Calculated properties

LuAgOS (Cmme) by r2SCAN+D3(BJ) => volume per atom 16.8 Å^3/atom
MgInGa4Se8 (F-43m) by HSE12s => volume per atom 23.3 Å^3/atom
Sb4AlNAs4 (I-4) by r²SCAN => volume per atom 24.9 Å^3/atom
TaNbVW (F-43m) by HSE => E_form 0.02 eV atom⁻¹